C15 yttrium dialuminide, lead substitutional on aluminum, on 1 of 16 sublattice sites; DFT-LDA; density of states within about 0.4 eV of the Fermi level: 0.477 states/eV per atom
CuPt-ordered GaP0.5As0.5, (11-20) surface, slab thickness = 4.0 Å; DFT-LDA; calculated smallest direct gap: 1.922 eV [experiment: GaP0.5As0.5 (alloy, F-43m): smallest direct gap = 2.04 eV (polycrystal, 1e+17 carriers per cm³, 300 K, electroreflectance)]
Hf4ZrSe10 in C2/m; r²SCAN+D3(BJ); mean spacing of the layers: 6.191 Å
ordered Sn0.5Ge0.5N in Ima2, (010) surface, slab thickness = 3.9 Å; HSE06 hybrid DFT; calculated band gap: 1.78 eV
CrV4Ta in F-43m, neutral antisite chromium on the vanadium sublattice, cell size N_atoms = 24; DFT (PBE); mean outward shift of the defect site's first shell of neighbours: -0.027 Å; largest shift of a host atom: 0.031 Å
ordered La3AgSi0.5Ge0.5S7 in P3; r2SCAN meta-GGA; volume: 23.2 Å³ per atom
MoTiPdS6 in Cm; DFT (PBE) (remark: doubtful: it includes the strain energy of another functional's geometry); energy of formation: -0.69 eV per atom
TaSiC2 in P6_3mc; MACE-MPA-0 (machine-learned potential); volume: 12.5 Å³ per atom
ordered Al1.5Ga0.5NP in Pm; DFT-LDA (remark: doubtful: it includes the strain energy of another functional's geometry); energy of formation: -0.72 eV per atom
SnLiSr in P6_3/mmc; LAK (remark: doubtful: it includes the strain energy of another functional's geometry); energy of formation: -0.49 eV per atom
GaAl3Sb2As2 in Amm2; r²SCAN+D3(BJ) (remark: doubtful: it includes the strain energy of another functional's geometry); energy of formation: -0.36 eV per atom
Ag2O (disilver oxide) in Cmme, nickel substitutional on silver (site 1 of 2), +1.6% (110) epitaxial strain, dopant fraction 1/16; DFT (PBEsol); substitution energy: 0.03 eV
ordered Sc4.5Al4.5SN8 in P31m, far configuration; DFT (PBEsol); calculated widest gap near the Fermi level: 2.608 eV; calculated gap between filled and empty levels: 0.000 eV
Nb3BaO6 in R3m, tantalum substitutional on niobium, on 1 of 9 sublattice sites; vdW-DF-cx; density of states within about 0.4 eV of the Fermi level: 0.391 states/eV per atom
ordered SnS0.5Se1.5 in P2_1/m, nanosheet, 2-layer; PBE+D3(BJ); electron affinity: 5.27 eV
WMoC2 in P-6m2, (11-20) surface, 7.2 Å film; BLYP; work function: 3.90 eV